We ran rVV10 on C<sub>2</sub>N<sub>2</sub>S<sub>2</sub>Se in Pnma (external pressure of 0.5 GPa) and found that its m<sub>h</sub>* (harmonic average over directions) is 2.103 m_0.
When WAlO<sub>4</sub> in C2/m is calculated with DFT-PBEsol (remark: doubtful), the m<sub>h</sub>* (harmonic average over directions) is 4.654 m_0.
When Bi<sub>2</sub>S<sub>3</sub> in P2<sub>1</sub>/c is calculated with rev-vdW-DF2 (remark: doubtful: it relaxed to a cell whose proportions differ from the given one's by over 8%), the m<sub>h</sub>* (harmonic average over directions) is 0.409 m_0.
We ran GLLB-SC on ZrGeO4 in I41/a (-1.5% biaxial strain in the (001) plane, other dimensions held) (remark: doubtful) and found that its m<sub>h</sub>* (harmonic average over directions) is 1.529 m_0.